DFT results

zinc-blende InP, vacancy-Sn pair ($\mathrm{Va_{In}}$–$\mathrm{Sn_{In}}$) | HSE06 (remark: Sn_In–v_In(0) can rearrange into a lower defect; Sn_In–v_In can rearrange into a lower defect; v_In can rearrange into a lower defect) | binding energy (isolated defects minus complex) for ($\mathrm{Sn_{In}}$–$\mathrm{Va_{In}}$)$^{×}$ formed from $\mathrm{Sn_{In}}^{•}$ + $\mathrm{Va_{In}}$′: 0.48 eV
Co$_2$Mn$_3$O$_8$ (Pmn2$_1$), (100) face, O termination above O (out of MnO), Mn (out of MnO) and Co$_2$MnO$_4$ | r2SCAN+U | Mn magnetic moment (topmost sites, within atomic spheres): 3.09 μ_B | Co magnetic moment (topmost sites, within atomic spheres): 2.74 μ_B
P$_2$TeS$_6$ (R3), vacant S site ($\mathrm{Va_{S}}$), 9b (0, 0.68, 0.14) | r2SCAN+rVV10 with HSE06 band edges (remark: From another starting structure this defect rearranged the whole cell, so a lower form exists, its energies are upper limits, and its levels may be wrong) | unpaired electron count at charge +2: 0.00 | unpaired electron count at charge 0: 0.00 | unpaired electron count at charge -1: 1 | unpaired electron count at charge -2: 0.00
BiScTe$_3$ (R3m), substitutional Mg on the Sc site ($\mathrm{Mg_{Sc}}$) | r2SCAN+rVV10 with HSE06 band edges | (0/-) CTL above the VBM: 0.01 eV | (0/-) CTL below the CBM: 1.28 eV
anti-Th3P4-type Tb$_4$Bi$_3$, (110) face, Bi termination above Tb | r2SCAN+rVV10 | vacuum work function: 3.85 eV
IrAl0.75Mg2.25 (P63/mmc), random alloy | r2SCAN | ⟨d$_{NN}$(Ir–Al)⟩: 2.72 Å | ⟨d$_{NN}$(Ir–Mg)⟩: 2.83 Å | mean nearest-neighbour Al–Al distance: 2.85 Å | ⟨d$_{NN}$(Al–Mg)⟩: 2.90 Å | mean nearest-neighbour Mg–Mg distance: 2.95 Å
ZnTe (F-43m), Zr migration by the interstitial mechanism, zinc-blende, charge +1, unpaired electrons: 3 | r2SCAN (remark: The search reached its limit of time before it had tried every likely hop, so a lower path is likelier than usual; If the spin changes on the way, to 1 unpaired electrons, the barrier in r2SCAN could be as low as 1.38 eV) | barrier to long-range migration in three dimensions: 2.01 eV
olivine-type Ca$_2$SiS$_4$, Si-on-S antisite ($\mathrm{Si_{S}}$), Wyckoff 8d, x = 0.17, y = 0.54, z = 0.27 | r2SCAN with HSE06 band edges (remark: further charges may be stable) | (0/-) CTL above the VBM: 2.94 eV | (0/-) CTL below the CBM: 1.31 eV | (-/2-) CTL above the VBM: 3.68 eV | (-/2-) CTL below the CBM: 0.57 eV
CH$_5$B$_9$Br$_5$Cs (P4/nmm), (001) face, H termination above C, 4 H, 4 B and 4 B | r2SCAN+rVV10 | calculated energy gap at the surface: 3.76 eV
BaTi$_6$O$_{13}$ (P-1), (001) face, BaO termination above 3 O, from the bulk band edges | r2SCAN | electron affinity (EA): 3.57 eV
anatase TiO$_2$ (I4$_1$/amd), Y-Y pair ($\mathrm{Y_{Ti}}$–$\mathrm{Y_{Ti}}$) | r2SCAN (remark: the host may rearrange around Y_Ti–Y_Ti(+2); the host may rearrange around Y_Ti(+1)) | binding energy (isolated defects minus complex) for ($\mathrm{Y_{Ti}}$–$\mathrm{Y_{Ti}}$)$^{••}$ formed from $\mathrm{Y_{Ti}}^{•}$ + $\mathrm{Y_{Ti}}^{•}$: -0.18 eV
TiSn$_2$O$_4$ (P4$_2$/mbc), (111) face, O termination above O (out of SnO), Sn (out of SnO) and Sn, from the bulk band edges | r2SCAN | ionization energy: 4.99 eV